According to PET-OMat-S (machine-learned potential), Cd substituting for In (site 2 of 2) in TlIn4I5 (C2/m) (1 in 12) has an energy of substitution of 0.85 eV. According to optPBE-vdW, Bi substituting for Se in Mg2SeTe (R3m) (1 in 16) (remark: doubtful: it includes the strain energy of another functional's geometry) has an energy of substitution of 3.28 eV. According to r2SCAN+SOC, Zn_Ag in Hf-Zr-Ag compound HfZrAg (P4/nmm) (1 in 8) (remark: doubtful: it includes the strain energy of another functional's geometry) has an energy of substitution of -0.17 eV. At the SevenNet-l3i5 (machine-learned potential) level, P_Te in ordered ZnS0.75Te0.25 (Amm2) (1 in 4) shows an energy of substitution of 0.35 eV.